- In7NP6 (Imm2): PBEsol+D3(BJ) computed electronic gap between occupied and empty levels 0.000 eV